YURh6B2 (Fm-3m) | PBE | crystal density 10.80 g/cm^3 | formation energy with respect to competing phases 5 meV per atom | E_coh 6.42 eV/atom | electronic density of states at the Fermi level N(EF) 0.95 per eV per atom
Cs2K2AuBi (Pmn21) | r2SCAN+rVV10 | crystal density 5.06 g/cm^3 | E_coh 2.04 eV/atom
FrRaCrF5 (I4/mmm) | r2SCAN+U+rVV10 | crystal density 6.01 g/cm^3 | formation energy with respect to competing phases 96 meV per atom
LiMnIrH6 (F-43m) | r2SCAN | crystal density 6.00 g/cm^3 | formation energy with respect to competing phases -69 meV per atom | E_coh 3.23 eV/atom
U3BC3 (P4/nmm) | r2SCAN | crystal density 12.97 g/cm^3 | formation energy with respect to competing phases 23 meV per atom | E_coh 6.84 eV/atom | electronic density of states at the Fermi level N(EF) 0.82 per eV per atom
La2W2C3 (C2/m) | r2SCAN | crystal density 9.61 g/cm^3 | E_coh 6.90 eV/atom | electronic density of states at the Fermi level N(EF) 0.57 per eV per atom
Ba2Hg (I4/mmm) | r2SCAN+rVV10 | crystal density 5.94 g/cm^3 | formation energy with respect to competing phases -35 meV per atom | E_coh 2.17 eV/atom | electronic density of states at the Fermi level N(EF) 1.00 per eV per atom
V5Pd (P6322) | PBE | crystal density 7.14 g/cm^3 | formation energy with respect to competing phases 207 meV per atom | E_coh 4.99 eV/atom | electronic density of states at the Fermi level N(EF) 1.45 per eV per atom
Nb2Mn4FeB2 (Pmmn) | r2SCAN | crystal density 6.94 g/cm^3 | E_coh 5.09 eV/atom | electronic density of states at the Fermi level N(EF) 0.465 per eV per atom
LaCoSn (Pnma) | PBE | crystal density 7.82 g/cm^3 | formation energy with respect to competing phases 85 meV per atom | E_coh 4.59 eV/atom | electronic density of states at the Fermi level N(EF) 0.63 per eV per atom
Ba2LuOsO6 (Fm-3m) | PBE | crystal density 8.38 g/cm^3 | formation energy with respect to competing phases -55 meV per atom | E_coh 5.99 eV/atom
Ge4As2Te7 (R-3m) | r2SCAN+rVV10 | crystal density 6.30 g/cm^3 | formation energy with respect to competing phases 38 meV per atom | E_coh 3.08 eV/atom [observed: density = 6.3 g/cm³ (trigonal, X-ray density)]
LiCl·6H2O (R-3) | r2SCAN+D3 | crystal density 1.55 g/cm^3 | formation energy with respect to competing phases 28 meV per atom
BiIrSe2S (Pnma) | r2SCAN+rVV10 | crystal density 8.98 g/cm^3 | formation energy with respect to competing phases 35 meV per atom | E_coh 4.15 eV/atom
YCuSb2 (P4/nmm) | r2SCAN | crystal density 7.19 g/cm^3 | formation energy with respect to competing phases 0 meV per atom | E_coh 3.98 eV/atom | electronic density of states at the Fermi level N(EF) 0.30 per eV per atom
Li4CuAlS4 (I-42m) | PBE | crystal density 2.44 g/cm^3 | formation energy with respect to competing phases 93 meV per atom | E_coh 3.62 eV/atom